We ran MACE-MPA-0 (machine-learned potential) on Cd2Ge2As3P [C2] and found that its formation energy is -0.10 eV/atom.

We ran PBEsol on Ga2Te3 [I4_1md] and found that its formation energy is -0.25 eV/atom. Measurements on Ga2Te3 (α, F-43m) find a formation enthalpy of -239 kJ/mol.

When Cs4RbAuO2Te [P4/mmm] is calculated with rSCAN (remark: doubtful: it includes the strain energy of another functional's geometry), the formation energy is -1.15 eV/atom.

We ran r2SCAN on Pb3CdSe4 [I4/mmm] (I4mm-ordered) and found that its formation energy is -0.64 eV/atom.

When Sr2ZrTaO6 [Fm-3m] is calculated with SevenNet-l3i5 (machine-learned potential), the formation energy is -3.03 eV/atom.

When TiReS4 [P-3m1] is calculated with PET-OMat-S (machine-learned potential) (remark: doubtful: it includes the strain energy of another functional's geometry), the formation energy is -0.71 eV/atom.

When Au5Mn2Sb [I4/mmm] is calculated with HSE06 (remark: doubtful: it includes the strain energy of another functional's geometry), the formation energy is -0.16 eV/atom.

We ran LDA on C6H8As2O4 [P21/c] (remark: doubtful: it includes the strain energy of another functional's geometry) and found that its formation energy is -0.36 eV/atom.